Simulation summary

1. bare Co(0001), surface Co atom (bonded to 9 Co, and to Cl of the adsorbate; level with the adsorbate-free surface's top heavy atom; one of 3 alike) beside the adsorbed product of the step WCl5 → WCl4* + Cl*, coverage 1.19 per nm²: PBEsol ΔSCF on r2SCAN+rVV10 geometries (remark: its lab check passed, but had no case like this; the program warned about the relaxation's electronic state; its calibration, in a metal, may not carry over; the product may have lower forms; about the mean of a spin-split line) EB(Co 2p3/2) (EF = 0, calibrated to one experimental line) 778.12 eV